Simulation summary

Within PBE+rVV10L, TaVN$_2$ (P-6, No. 174) (remark: doubtful: it includes the strain energy of another functional's geometry) is found to have a ΔH$_f$ of -1.13 eV/atom.